{"compound": "magnesium nickel arsenide Mg₂Ni₃As", "space_group": "R3̄m, rhombohedral", "method": "r²SCAN", "lattice constant a [Å]": 4.994, "lattice constant c [Å]": 11.19, "density [g/cm³]": 6.177, "mean distance to the nearest neighbour [Å]": 2.485}
{"compound": "MgZnGeS₄", "space_group": "I4̄, tetragonal", "method": "DD-r²SCANH", "theoretical smallest direct gap [eV]": 4.184}